BEEF-vdW gives Fr2MoOCl5 (I4mm) a directionally averaged hole effective mass (harmonic mean) of 3.915 mₑ and a maximum spin magnetic moment on a single atom of 0.833 μB.
DFT (LDA) predicts that the point defect Nᵢ⁰ in Sc₂InAl₃N₆ (P3̄m1) (48-atom host supercell) has a net spin magnetisation per cell of 1 μB and a maximum spin magnetic moment on a single atom of 0.201 μB.
DFT-HSE06 gives the (100) surface of CaRuP (P4/nmm) (12.1 Å film) a density of states N(E) averaged over approximately EF ± 0.2 eV of 0.423 states/eV per atom.
vdW-DF3-opt2 gives a (100)-oriented MgPt₂Al surface (I4/mmm) (10.2 Å thick layer) a density of states N(E) averaged over approximately EF ± 0.2 eV of 0.422 states/eV per atom.
optPBE-vdW predicts that a thin film exposing the (101̄0) face of LaScPd₂Ga₂ (thickness t ≈ 12 Å) has a work function φ of 4.5 eV.
DFT-HSE06 predicts that the point defect W_Al (4-fold site) in theta-aluminium oxide (1 in every 12 substituted) has a theoretical max. energy gap near EF of 2.480 eV, a theoretical occupied-unoccupied gap of 2.341 eV and a net spin magnetisation per cell of 3 μB. As measured, undoped Al2O3 (θ, C2/m) has a band gap of 7.4 eV.
MS-PBEl predicts that Y₄Cd₂MgZnAs₄O₄ (I4̄2m) has a directionally averaged hole effective mass (harmonic mean) of 0.389 mₑ.
DFT-PBEsol predicts that Sn₅SiN₈ (R3̄m) has a formation energy per atom of 0.0 eV/atom.
r2SCAN+D3(BJ)+SOC predicts that a (010)-oriented ZrRhAs surface (Pnma) (3.9 Å thick layer) has a theoretical band gap Eg of 0.0 eV.
PET-OMat-S (machine-learned potential) gives the point defect V_Ba⁰ (site 2 of 2) in barium indate (C2/c) (36-atom supercell, referenced to the pure elements) an E_form of 7.7 eV.
r2SCAN0 gives the point defect H_O (next to 1 Cu and 2 Mo) in copper(II) molybdate-III (x_H = 6.25%) (remark: not the ground state) a net spin magnetisation per cell of 3 μB and a maximum spin magnetic moment on a single atom of 0.816 μB.
DFT-PBEsol predicts that a (110)-oriented RhCo₃ surface (P4/mmm) (7.2 Å thick layer) has a magnetization M of 1.5 μ_B/atom.
DFT-r2SCAN gives Sr₃AlO (Pm3̄m) an a-axis lattice constant of 5.175 Å.
DFT-r2SCAN predicts that a (001)-oriented Ni₂GeSi surface (P2₁/m) (5.7 Å thick layer) has a mean nearest-neighbour distance of 2.281 Å, a geometric slab thickness excluding atomic radii of 4.527 Å and a shortest interatomic distance d_min of 2.250 Å.
DFT-HSE06 predicts that the (001) surface of ScNiGa2 (Cmcm) (9.6 Å film) has a work function φ of 4.2 eV.
DFT-r2SCAN gives In₂Ga₂SeS₃ (Fmm2) a formation energy per atom of -0.6 eV/atom.
r2SCAN-L gives AsSb3P2 (Cm) (remark: doubtful: it includes the strain energy of another functional's geometry) a formation energy per atom of 0.1 eV/atom.
HSE06+D3(BJ) predicts that In2TeSe (P-3m1) has a theoretical band gap Eg of 0.9 eV.
sX-LDA gives InGaAl₄P₆ (P1) a directionally averaged hole effective mass (harmonic mean) of 0.294 mₑ.
DFT-HSE06 gives KC₂N₂I (C2/m) a theoretical band gap Eg of 5.9 eV.
BEEF-vdW predicts that Ba₂SrLu₂O₅Te (I4/mmm) has a ΔH_mix relative to Sr₃Lu₂O₅Te (P4/mmm) and Ba₃Lu₂O₅Te (P4/mmm) of -14.90 meV/atom.
BLYP predicts that ZrPd₆Au₂ (C2/m) has a density of states N(E) averaged over approximately EF ± 0.2 eV of 0.399 states/eV per atom.
vdW-DF3-opt2 gives a (101̄0)-oriented Y₃PdIn₂Al₃ surface (P6̄2m) (12.3 Å thick layer) a density of states N(E) averaged over approximately EF ± 0.2 eV of 0.644 states/eV per atom.
DFT-r2SCAN gives a neutral Si vacancy (site 3 of 7) in TaTi7Si7Ge (Pm) (32-atom cell) a density of states N(E) averaged over approximately EF ± 0.4 eV of 0.596 states/eV per atom.
DFT-HSE06 gives a neutral O vacancy in LaAuOS (Cmme) (32-atom cell) (remark: doubtful) a net spin magnetisation per cell of 0.000 μB.
HSEsol gives a (112̄0)-oriented Sr₂CuO₂Br surface (R3̄m) (6.0 Å thick layer) a theoretical minimum direct energy gap of 2.792 eV.
r2SCAN+rVV10 gives a (101̄0)-oriented La₃CoAl₃Si₂ surface (P6̄2m) (12.2 Å thick layer) a surface energy γ of 1.2 J m-2.
MACE-MPA-0 (machine-learned potential) predicts that Ni₅Ge (Cmmm) has a formation energy per atom of -0.2 eV/atom.
vdW-DF2 predicts that the point defect V_Ge⁰ in AgBGeO₄ (I4̄) (28-atom host supercell) has a net spin magnetisation per cell of 4 μB and a maximum spin magnetic moment on a single atom of 0.495 μB.
DFT-PBEsol predicts that PuSF (P4/nmm) has a magnetization M of 1.7 μ_B/atom.
PBEsol+D3(BJ) predicts that the (110) surface of MgSiO3 post-perovskite (Cmcm) (10.3 Å film) has a theoretical band gap Eg of 3.3 eV. When bulk MgSiO3 (enstatite, Pbca) is measured, the band gap is 8.8 eV (300 K, normal-incidence specular reflectance).
HSEsol gives an ultrathin sheet of GeSbSe (C2/m) (2-layer) a valence band maximum below the vacuum level of 5.0 eV.